At the hybrid DFT (HSE06) level, the V_Mg–Li_Mg pair in magnesium monoxide (charge -1, spin 1, about C2v symmetry, nucleus: Mg with 6 O at 2.02 to 2.20 Å, 2.2 Å from the atom with the most spin, mean of 2 alike) (remark: the isotropic part lacks core polarization) shows an A_iso(²⁵Mg) of 2.29 MHz and an axial component b of the ²⁵Mg hyperfine tensor (A_∥ = A_iso + 2b) of -0.52 MHz.